{"formula": "Co2In3", "sg": "#164", "xc": "DFT-r2SCAN", "formation energy [eV per atom]": 0.1}
{"formula": "Sr2PtZn", "sg": "R3m", "xc": "DFT (LDA)", "formation energy [eV per atom]": -0.5}
{"formula": "Ti2IrSi2", "sg": "#71", "xc": "LAK", "formation energy [eV per atom]": -0.8}
{"formula": "La6N2Se3S", "sg": "#5", "xc": "r2SCAN-L", "remark": "doubtful: it includes the strain energy of another functional's geometry", "formation energy [eV per atom]": -1.9}